First-principles data

Formula  Symmetry  Case  Method  Result
SrPdAgGe2  I-4m2, no. 119  Sb on the Ge site, 1 of 10 replaced  r²SCAN  lattice constant a 4.488 Å; lattice parameter c 10.42 Å; average distance from the impurity site to the 5 nearest atoms 2.775 Å; change in cell volume per atom 2.088 %
In4AlP2As3  Imm2, no. 44  Si on the P site (next to 4 In), 1 of 6 replaced  r²SCAN  lattice constant a 4.175 Å; b-axis length 4.202 Å; lattice parameter c 29.98 Å; average distance from the impurity site to the 4 nearest atoms 2.564 Å; change in cell volume per atom 0.529 %